Task: estimate the HSE result for La2W2O9 [P-1].
Answer: computed least direct gap 4.51 eV